First-principles data

BaAu6Ge4 [P1, triclinic] by r²SCAN => nearest neighbours (Au–Ge) 2.49 Å, nearest neighbours (Ba–Au) 3.33 Å
SrPt2SnGe [P4/nmm, tetragonal] by r²SCAN => nearest neighbours (Pt–Ge) 2.49 Å, nearest neighbours (Pt–Sn) 2.72 Å, nearest neighbours (Sr–Pt) 3.34 Å
YSc3Te2 [C2/m, monoclinic] by r2SCAN+rVV10 => nearest neighbours (Sc–Te) 2.95 Å, nearest neighbours (Y–Te) 3.07 Å
Sc4NiZn2Ga [R-3m] by r²SCAN => nearest neighbours (Sc–Ni) 2.73 Å, nearest neighbours (Sc–Zn) 2.78 Å, nearest neighbours (Sc–Ga) 2.88 Å
Li4RhIrGa2 [P-4m2, tetragonal] by r²SCAN => nearest neighbours (Ir–Ga) 2.56 Å, nearest neighbours (Li–Ga) 2.56 Å, nearest neighbours (Li–Li) 2.57 Å, nearest neighbours (Li–Rh) 2.57 Å
Ba2Pt4CuZn3 [P-4m2, tetragonal] by r²SCAN => nearest neighbours (Pt–Zn) 2.56 Å, nearest neighbours (Pt–Cu) 2.59 Å, nearest neighbours (Ba–Pt) 3.33 Å
TiTaNb [Fmm2, orthorhombic] by r²SCAN => nearest neighbours (Nb–Nb) 2.82 Å, nearest neighbours (Ta–Ta) 2.82 Å, nearest neighbours (Ti–Ti) 2.82 Å
La2IrPd3Sn4 [P-4m2, tetragonal] by r²SCAN => nearest neighbours (Pd–Sn) 2.61 Å, nearest neighbours (Ir–Sn) 2.66 Å, nearest neighbours (La–Ir) 3.47 Å
SrAu4Bi [F-43m, cubic] by r²SCAN => nearest neighbours (Au–Au) 2.85 Å, nearest neighbours (Au–Bi) 3.35 Å, nearest neighbours (Sr–Au) 3.35 Å
filled skutterudite CaRu4P12 by r²SCAN => nearest neighbours (P–P) 2.27 Å, nearest neighbours (Ru–P) 2.36 Å, nearest neighbours (Ca–P) 3.11 Å
La6Bi2AsTe3 [C2/m] by r2SCAN+rVV10 => nearest neighbours (La–As) 3.05 Å, nearest neighbours (La–Bi) 3.23 Å, nearest neighbours (La–Te) 3.23 Å
Ba2CuIrO6 [I4/m, tetragonal] by r²SCAN => nearest neighbours (Ir–O) 1.93 Å, nearest neighbours (Cu–O) 1.98 Å, nearest neighbours (Ba–O) 2.78 Å
SbTe5 [P2/m] by r2SCAN+rVV10 => nearest neighbours (Sb–Te) 3.07 Å, nearest neighbours (Te–Te) 3.08 Å
Y3Fe6Co2Ni [R-3m, rhombohedral] by r²SCAN => nearest neighbours (Fe–Co) 2.43 Å, nearest neighbours (Fe–Ni) 2.58 Å, nearest neighbours (Y–Co) 2.96 Å, nearest neighbours (Y–Fe) 2.98 Å
BaAlSbSe4 [P2_1/m, monoclinic] by r2SCAN+rVV10 => nearest neighbours (Al–Se) 2.31 Å, nearest neighbours (Sb–Se) 2.63 Å, nearest neighbours (Ba–Se) 3.19 Å
La3Fe2Ge2N3 [I4/mmm, tetragonal] by r²SCAN => nearest neighbours (Ge–N) 1.91 Å, nearest neighbours (Fe–Ge) 2.40 Å, nearest neighbours (La–N) 2.45 Å
Bi2Cu2ScO4Se2 [I4/mmm, tetragonal] by r2SCAN+rVV10 => nearest neighbours (Bi–O) 2.21 Å, nearest neighbours (Sc–O) 2.27 Å, nearest neighbours (Cu–Se) 2.43 Å
HfRu4Ga3 [Pmmm, orthorhombic] by r²SCAN => nearest neighbours (Ru–Ga) 2.57 Å, nearest neighbours (Hf–Ru) 2.66 Å
Rb4U3PuSe8 [R-3m, rhombohedral] by r2SCAN+rVV10 => nearest neighbours (U–Se) 2.95 Å, nearest neighbours (Pu–Se) 2.97 Å, nearest neighbours (Rb–Se) 3.42 Å
Ba2InGa3Ge4 [P-4m2] by r²SCAN => nearest neighbours (Ga–Ge) 2.59 Å, nearest neighbours (In–Ge) 2.78 Å, nearest neighbours (Ba–Ge) 3.44 Å
Ba5As9 [Fdd2, orthorhombic] by r2SCAN+rVV10 => nearest neighbours (As–As) 2.41 Å, nearest neighbours (Ba–As) 3.21 Å
Na3CuCl6 [R-3m, rhombohedral] by r2SCAN+rVV10 => nearest neighbours (Cu–Cl) 2.36 Å, nearest neighbours (Na–Cl) 2.77 Å
Mg2PdAl [P6_3/mmc, hexagonal] by r²SCAN => nearest neighbours (Pd–Al) 2.53 Å, nearest neighbours (Mg–Pd) 2.87 Å
C26H28Cl2CuN4Se4 [P-1, triclinic] by r2SCAN+rVV10 => nearest neighbours (H–C) 1.08 Å, nearest neighbours (N–C) 1.32 Å, nearest neighbours (C–Se) 1.92 Å, nearest neighbours (N–Cu) 1.96 Å, nearest neighbours (Cu–Cl) 2.30 Å
C16H14N4O [P2_1, monoclinic] by r2SCAN+rVV10 => nearest neighbours (C–H) 1.08 Å, nearest neighbours (C–C) 1.20 Å, nearest neighbours (C–N) 1.33 Å, nearest neighbours (N–N) 1.35 Å, nearest neighbours (C–O) 1.36 Å
CuZn [Pnma, orthorhombic] by r²SCAN => nearest neighbours (Cu–Zn) 2.56 Å
Mn3OCl5 [P-1, triclinic] by r2SCAN+U+rVV10 => nearest neighbours (Mn–O) 1.94 Å, nearest neighbours (Mn–Cl) 2.42 Å
SrCu2Ge2 [P4/nmm] by r²SCAN => nearest neighbours (Cu–Ge) 2.48 Å, nearest neighbours (Sr–Ge) 3.25 Å
Tl3In4GaI8 [R-3m, rhombohedral] by r2SCAN+rVV10 => nearest neighbours (Ga–I) 3.36 Å, nearest neighbours (In–I) 3.42 Å, nearest neighbours (Tl–I) 3.45 Å
YMgZn11 [C2/m, monoclinic] by r²SCAN => nearest neighbours (Zn–Zn) 2.54 Å, nearest neighbours (Mg–Zn) 2.63 Å, nearest neighbours (Y–Zn) 3.13 Å
Hf5NbFe4 [P4/mmm, tetragonal] by r²SCAN => nearest neighbours (Hf–Fe) 2.70 Å, nearest neighbours (Hf–Nb) 3.02 Å
Ca2AlTiO5 [Cc, monoclinic] by r2SCAN+U => nearest neighbours (Al–O) 1.74 Å, nearest neighbours (Ti–O) 1.94 Å, nearest neighbours (Ca–O) 2.30 Å